We ran PBE on a (010) slab of digallium tritelluride in Cc, #9 (film thickness 19.3 Å) and found that its mean distance to the nearest neighbour is 2.622 Å, its distance between the film's outermost nuclei is 17.66 Å and its shortest distance between two atoms is 2.556 Å.
We ran PBEsol on a (11-20) slab of LiVOS in R3m, #160 (film thickness 4.4 Å) (remark: doubtful: the cells may differ in a second way, such as a distortion that only some of them made, so their differences needn't come from the stated change) and found that its mean distance to the nearest neighbour is 1.964 Å, its distance between the film's outermost nuclei is 3.975 Å and its shortest distance between two atoms is 1.828 Å.
We ran PBEsol on a (010) slab of In<sub>2</sub>AlN<sub>3</sub> in Imm2, #44 (film thickness 5.1 Å) and found that its mean distance to the nearest neighbour is 1.965 Å, its distance between the film's outermost nuclei is 3.231 Å and its shortest distance between two atoms is 1.913 Å.
We ran rev-vdW-DF2 on a nanosheet of Ge<sub>2</sub>SSe in P2<sub>1</sub>/m, #11 (number of layers: 2) and found that its mean distance to the nearest neighbour is 2.478 Å, its height between the outermost atoms is 8.170 Å and its mean spacing of the layers is 5.477 Å.
When a (11-20) slab of CuPt-ordered In<sub>2</sub>SbAs (film thickness 4.4 Å) is calculated with PBEsol, the mean distance to the nearest neighbour is 2.647 Å, the distance between the film's outermost nuclei is 3.098 Å and the shortest distance between two atoms is 2.594 Å.
When a (110) slab of Heusler LiAg<sub>2</sub>Sn (film thickness 4.6 Å) is calculated with PBEsol, the mean distance to the nearest neighbour is 2.771 Å, the distance between the film's outermost nuclei is 2.891 Å and the shortest distance between two atoms is 2.760 Å.
We ran PBE on a (100) slab of CoCu in C2/m, #12 (film thickness 8.2 Å) and found that its mean distance to the nearest neighbour is 2.452 Å, its distance between the film's outermost nuclei is 6.380 Å and its shortest distance between two atoms is 2.384 Å.
We ran PBE+D3(BJ) on a nanosheet of Sn<sub>2</sub>GeSe<sub>6</sub> in C2/m, #12 (number of layers: 3) and found that its mean distance to the nearest neighbour is 2.645 Å, its height between the outermost atoms is 15.32 Å and its mean spacing of the layers is 6.017 Å.
When a (010) slab of RuNiGe<sub>2</sub> in Pmc2<sub>1</sub>, #26 (film thickness 18.5 Å) is calculated with PBEsol, the mean distance to the nearest neighbour is 2.375 Å, the distance between the film's outermost nuclei is 17.43 Å and the shortest distance between two atoms is 2.338 Å.
We ran PBE on the (010) surface of La4S5O in Cm (6.4 Å film) and found that its mean distance to the nearest neighbour is 2.614 Å, its distance between the film's outermost nuclei is 5.078 Å and its shortest distance between two atoms is 2.007 Å.
When a (110) slab of CuAu-type PtNi (film thickness 7.6 Å) is calculated with PBEsol, the mean distance to the nearest neighbour is 2.552 Å, the distance between the film's outermost nuclei is 5.614 Å and the shortest distance between two atoms is 2.528 Å.
We ran LDA on a (100) slab of SnSi<sub>2</sub>CGe<sub>2</sub> in Imm2, #44 (film thickness 7.5 Å) and found that its mean distance to the nearest neighbour is 2.065 Å, its distance between the film's outermost nuclei is 6.414 Å and its shortest distance between two atoms is 1.768 Å.
When a (110) slab of calcium selenite in Pnma, #62 (film thickness 7.8 Å) is calculated with PBE, the mean distance to the nearest neighbour is 1.835 Å, the distance between the film's outermost nuclei is 7.389 Å and the shortest distance between two atoms is 1.691 Å.
We ran PBEsol on a (100) slab of Ag<sub>2</sub>CuSn in P2<sub>1</sub>/m, #11 (film thickness 14.6 Å) and found that its mean distance to the nearest neighbour is 2.719 Å, its distance between the film's outermost nuclei is 12.93 Å and its shortest distance between two atoms is 2.646 Å.
We ran PBE on a nanosheet of ZrSnTe<sub>10</sub> and found that its mean distance to the nearest neighbour is 2.958 Å, its height between the outermost atoms is 6.562 Å, its lattice constant a is 3.981 Å, its lattice constant b is 13.51 Å, its mean distance from Zr to its 8 nearest neighbours is 2.974 Å and its mean distance from Sn to its 8 nearest neighbours is 3.321 Å.
We ran PBE on a (110) slab of c-boron monophosphide (film thickness 6.4 Å) and found that its mean distance to the nearest neighbour is 1.916 Å, its distance between the film's outermost nuclei is 5.098 Å and its shortest distance between two atoms is 1.893 Å.